Within GGA-PBEsol, TaMoAuAl5 [Pmm2] is found to have an E$_{f}$ of -0.32 eV atom⁻¹.
Within GGA-PBEsol, orthorhombic Mg$_{3}$CdTe$_{4}$ [Pmm2, No. 25] is found to have an E$_{f}$ of -0.71 eV atom⁻¹.
Within SevenNet-l3i5 (machine-learned potential), Cr4HfSe8 [P-3m1] is found to have an E$_{f}$ of -0.70 eV atom⁻¹.
Within HSE, CdHg2Te3 [P-3m1] (remark: doubtful: it includes the strain energy of another functional's geometry) is found to have an E$_{f}$ of -0.16 eV atom⁻¹.